DFT results

Crystal, Space group, System, Functional, V/N [Å3/atom]
Al3 Cu3 Ni1, R3m, -, HSE06, 13
Mo1 Ti4, I4/m, under uniaxial strain of +1% in the [100] direction, EAM (force field), 17